Computed values

compound & space group & case & theory & remark & defect formation enthalpy ΔH$_f$ [eV] \\
\hline
tetragonal In$_2$Al$_3$N$_5$ & I-4m2, #119 & neutral aluminum-on-indium antisite, 50-site supercell, all Δμ = 0 relative to the elemental phases & DFT (PBEsol) & - & -2.93 \\
TaPt7 & C2/m & neutral O interstitial, 32-atom cell, Ta-rich & TM & doubtful: it includes the strain energy of another functional's geometry & 1.39 \\
orthorhombic SrCaAl$_4$O$_8$ & Imm2, #44 & neutral missing oxygen atom (site 2 of 3), 42-site supercell, all Δμ = 0 relative to the elemental phases & SevenNet-l3i5 (machine-learned potential) & - & 6.24 \\
tetragonal BaMg$_4$Ge$_3$ & P4/mmm, #123 & neutral barium interstitial, 32-site supercell, all Δμ = 0 relative to the elemental phases & BEEF-vdW & doubtful: it includes the strain energy of another functional's geometry & 2.46 \\
Sc5GeSe5 & P-1 & neutral Ge-on-Sc antisite (site 3 of 3), 33-atom cell, from the pure elements & DFT (PBEsol) & doubtful: it relaxed to a cell whose proportions differ from the given one's by over 8% & 3.56 \\
tetragonal Ta$_3$Nb & P4/mmm, #123 & neutral missing tantalum atom (next to 8 Ta), Ta-rich limit, 32-atom supercell & mBEEF & doubtful: it includes the strain energy of another functional's geometry & 3.38 \\
IrCu2Al4 & Cmmm & neutral Ir vacancy, 28-atom cell, from the pure elements & HSE06 hybrid DFT & doubtful: it includes the strain energy of another functional's geometry & 3.67 \\
monoclinic Ir$_3$PtNi$_4$Si$_8$ & Pm, #6 & neutral missing nickel atom (site 2 of 4), 32-site supercell, all Δμ = 0 relative to the elemental phases & DFT (PBEsol) & - & 2.48 \\